{"compound": "LiB₁₃C₂", "space_group": "Imma, #74", "system": "H interstitial", "method": "DFT-HSE06", "(+1/-1) thermodynamic transition level above the valence band edge [eV]": 1.27, "(+1/-1) thermodynamic transition level below the conduction band edge [eV]": 2.13}
{"compound": "La₄GeSe₃", "space_group": "I4/mmm, #139", "system": "(1 0 0) facet, outermost layer La₄GeSe₃, subsurface La₄GeSe₃", "method": "r2SCAN+rVV10", "average surface stress (fxx + fyy)/2 (positive in tension) [N/m]": 1.0}